formula  symmetry  case  method  remark  γ_surf [J m-2]  measured
TiO2  Pnma  (001) surface, 13.6 Å film  AM05  doubtful: it includes the strain energy of another functional's geometry  0.86  TiO2 (rutile, P42/mnm): mean surface energy = 2.2 J/m² (surface enthalpy)